Computed values

Task: estimate the r2SCAN+rVV10 result for Ta₂CSe₂ in P3m1.
Answer: density 10.28 g/cm³, energy above competing phases -75 meV/atom, cohesive energy 6.88 eV/atom and states at Fermi level 0.02 per eV per atom

Q: What does DFT (r2SCAN) give for Y3Co6Sn5 in Immm?
A: The density is 7.57 g/cm³, the energy above competing phases is 153 meV/atom, the cohesive energy is 4.32 eV/atom and the states at Fermi level is 0.48 per eV per atom.

Q: What does DFT (r2SCAN) give for Tl₂Pt(CN)₄ in P1̄?
A: The energy of formation is 0.15 eV per atom.

Task: estimate the r2SCANh result for magnesium hafnium oxide (MgHfO₃) in R3̄.
Answer: energy of formation -3.44 eV per atom

Task: estimate the r2SCAN+rVV10 result for rubidium zinc palladium fluoride (Rb₂ZnPdF₆) in I4/m.
Answer: energy of formation -2.47 eV per atom

Q: What does DFT (r2SCAN) give for intermetallic Os₂HfIn in Fm3̄m?
A: The density is 16.61 g/cm³, the cohesive energy is 6.42 eV/atom and the states at Fermi level is 0.765 per eV per atom.

Task: estimate the DFT-PBE result for plumboselite (Pb3O2(SeO3)) in Cmc21.
Answer: calculated least direct gap 2.48 eV

Q: What does hybrid DFT (HSE06) give for PbF2 in P-62m?
A: The energy of formation is -2.35 eV per atom.
Experimentally, PbF2 (phase not stated) has a formation enthalpy of -663 kJ/mol (298 K).

Q: What does DFT (r2SCAN) give for lithium beryllium tin sulfide (Li₂BeSnS₄) in I4̄?
A: The energy of formation is -1.10 eV per atom.

Q: What does DFT (r2SCAN) give for uranium ruthenium boride (URuB₄) in Pbam?
A: The energy of formation is -0.58 eV per atom.

Task: estimate the hybrid DFT (HSE06) result for MoSiO₅ in P4/n.
Answer: calculated band gap 3.74 eV

Task: estimate the r2SCAN+rVV10 result for barium arsenide (Ba₄As₃) in I4̄3d.
Answer: largest atomic moment 0.08 μB, magnetisation 0.02 T and size of the spin polarisation at Fermi level 20 %

Task: estimate the r2SCAN+rVV10 result for Rb2VCl4 in I4/mmm.
Answer: density 3.11 g/cm³, energy above competing phases 16 meV/atom and cohesive energy 3.79 eV/atom

Q: What does DFT (r2SCAN) give for Cu₄GeO₈ in F4̄3m?
A: The largest atomic moment is 0.94 μB, the magnetisation is 0.00 T and the lead of parallel spins over the best other order is -17 meV per magnetic atom.

Q: What does hybrid DFT (HSE06) give for Li₁₄Si₃O₁₃ in C2?
A: The calculated least direct gap is 6.65 eV.

Q: What does rev-vdW-DF2 give for Sn₂SF₂ in Imm2?
A: The net moment is 0.00 μB per atom.